Computed values

rhombohedral MgZn<sub>4</sub>O<sub>5</sub> (space group #160), substitutional N on the O site (site 4 of 5), 20% N doping by PBEsol+D3(BJ) (remark: doubtful) -> net spin magnetisation per cell 0.149 μB, max. atomic spin moment m<sub>s</sub> 0.089 μB